Calculated properties

tetragonal Li2HfTiIr2Ge2 [No. 115]
functional: r2SCAN meta-GGA
electron mass (in the ab plane): 1.1 m_e
electron mass (along c): 0.61 m_e